Computed values

With PBE0@PBE, we obtain for an anti-CdCl2-type cesium oxide(11-20) slab (6.2-Å-thick slab) an electron affinity of 1.05 eV. In experiments on Cs2O (R-3m), the electron affinity is 0.6 eV (approximate). Calculations on LaScSn6 (P4/mmm) with r2SCAN+D3(BJ)+SOC yield a density of states within about 0.4 eV of the Fermi level of 0.516 states/eV per atom. Calculations on the (100) surface of Ca2Pd2Cu (Fdd2) (9.6 Å film) with vdW-DF-cx yield a density of states within about 0.2 eV of the Fermi level of 0.365 states/eV per atom. With r2SCAN+D3(BJ), we obtain for a 2D slab of MgMoF6 (C2/m, no. 12) (2L) a cleavage energy of 0.30 J/m². With PBEsol+DMFT, we obtain for the (111) surface of Rh3Ga (Pm-3m) (13.1 Å film) a largest lasting moment of a d shell in the paramagnet of 0.192 μB, a largest instantaneous moment of a d shell of 1.274 μB and a mass enhancement of the quasiparticles of 1.227. With TASK, we obtain for a nickel-on-cobalt substitution in cobalt(III) phosphate (CoPO4) (Pnma, no. 62) (doped with 25% nickel) (remark: not the ground state) a net spin moment of the cell of 15 μB and a largest spin moment on one atom of 3.192 μB. With HSE06 hybrid DFT, we obtain for a BaCuCrAs2(100) slab (I-4m2, no. 119) (6.1-Å-thick slab) (remark: doubtful: the cells may differ in a second way, such as a distortion that only some of them made, so their differences needn't come from the stated change) a spin polarisation near the Fermi level of 58.19 %. Calculations on CaZn2Al2 (I4/mmm, no. 139) with HISS yield a density of states within about 0.2 eV of the Fermi level of 0.291 states/eV per atom. With r2SCAN meta-GGA, we obtain for a cadmium-on-indium substitution in Bi2Te3-type indium(III) telluride (R-3m, no. 166) (on 1 of 14 sublattice sites) (remark: doubtful: it includes the strain energy of another functional's geometry) a substitution energy of 0.46 eV. Calculations on a neutral Y vacancy (next to 4 Pt and 12 Zn) in Y3Pt2Zn9 (C2/m) (28-atom cell, from the pure elements) with r2SCAN meta-GGA yield a formation energy of 3.00 eV. With Hartree-Fock, we obtain for a neutral O vacancy in SrRuAlO6 (P312) (27-atom cell) a net spin moment of the cell of 7 μB and a largest spin moment on one atom of 2.153 μB. With r2SCAN meta-GGA, we obtain for the (11-20) surface of Ba2CdZnO2S2 (P3m1) (10.2 Å film) an ionization potential of 4.59 eV. With r2SCAN+SOC, we obtain for the (11-20) surface of BaIr (P63/mmc) (10.5 Å film) (remark: doubtful) a density of states within about 0.2 eV of the Fermi level of 0.521 states/eV per atom. Calculations on a neutral nitrogen self-interstitial in Hf2ZrCr2N5 (R-3m, no. 166) (40-atom supercell) with HISS yield a net spin moment of the cell of 22.11 μB and a largest spin moment on one atom of 2.604 μB. With PBEsol+D3, we obtain for a Hg2ZnTe3(100) slab (I-4m2, no. 119) (11.2-Å-thick slab) an ionization potential of 4.94 eV. Calculations on a Pd3AgCu2(10-10) slab (P-3m1, no. 164) (4.7-Å-thick slab) with PET-OMAD-S (machine-learned potential) yield a surface energy of 1.70 J/m².